Compound	System	Functional	Remark	ΔE_B(O 1s, initial state) with respect to the pristine-film O average [eV]	Initial-state oxygen 1s core-electron binding energy minus that of the same atom without the defect [eV]
amorphous In-Ga mixed oxide with a molar In-to-Ga ratio of 3:1	O atom (bonded to 4 In; 3.44 Å from the defect) at an O vacancy (charge 0; the missing O was bonded to 4 In; nearest metals In at 1.7 Å, In at 2.3 Å, In at 2.6 Å, In at 2.7 Å and Ga at 2.9 Å)	r²SCAN	not checked against measurements; a learned potential made the glass; it may ionize in a larger cell; with the core hole its sign may differ	0.07	-0.06